Simulation summary

At the DFT-PBEsol level, Pt2AuZn3 (space group P4/mmm) (remark: without LO-TO splitting) shows a highest zone-center phonon frequency of 213 cm-1.